{"formula": "Ag2CuAsS4", "sg": "Pmn2_1", "xc": "r²SCAN", "electronic permittivity by r2SCAN": 9.43}
{"formula": "BaMg2Sb2", "sg": "I4/mmm", "xc": "r2SCAN, of the electrons alone, at long wavelengths", "refractive index": 3.182, "birefringence": 0.200}
{"formula": "LiGaSiTe4", "sg": "I-4", "xc": "HSE06", "volume [Å³ per atom]": 32.0}
{"formula": "rubidium tetrabromoaurate (RbAuBr4)", "sg": "P2_1/c", "xc": "r²SCAN", "net magnetic moment [μB per atom]": 0.00}